First-principles data

Crystal	Symmetry	Method	Electron effective mass m* [m0]
CdTiN2	R-3m	r2SCAN+SOC	1.15